Calculated properties

At the r2SCAN meta-GGA level, ReNiOs [P21/m] shows an average volume per atom of 13.1 Å^3/atom.
According to r2SCAN+U, Co₄OBr₆ [F4̄3m, no. 216] has a net magnetic moment μ of 0.00 μ_B/atom.
According to r2SCAN+U, Rb₂CuNiF₆ [P4/mbm, no. 127] has a net magnetic moment μ of 0.00 μ_B/atom.
At the r2SCAN+rVV10 level, LiMnSbTe3 [Cm] shows an average volume per atom of 27.1 Å^3/atom.
At the HSE06 hybrid DFT level, Al₂(CN₂)₃ [C2/m, no. 12] shows a calculated E_g of 3.93 eV.
At the HSE06 hybrid DFT level, PbTiGeO5 [Fmmm] shows a calculated lowest direct bandgap of 4.17 eV.
According to r2SCAN meta-GGA, Pu2VO6 [P4/nmm] has a volumetric mass density of 9.00 g/cm3 and a cohesive energy of the solid of 6.30 eV atom⁻¹.
At the HSE06 hybrid DFT level, Ba₂CdO₃ [Cmcm, no. 63] shows a calculated lowest direct bandgap of 3.74 eV.